Q: What does HSE06 give for ZrCdAl2 (space group P4/mmm)?
A: The lowest zone-center optical phonon frequency (negative if imaginary) is 125.3 cm^-1.

Q: What does PET-OMat-S (machine-learned potential) give for rhombohedral AlB6P7 (space group R3)?
A: The lowest zone-center optical phonon frequency (negative if imaginary) is 223.2 cm^-1.

Task: estimate the PET-MAD-S 1.6 (machine-learned potential) result for Mg2Hg2S3Te (space group R3m).
Answer: lowest zone-center optical phonon frequency (negative if imaginary) 21.46 cm^-1

Task: estimate the r²SCAN+rVV10 result for C10HgMn2O10 (space group P-1) (+1.5% biaxial strain in the (010) plane).
Answer: lowest zone-center optical phonon frequency (negative if imaginary) 48.22 cm^-1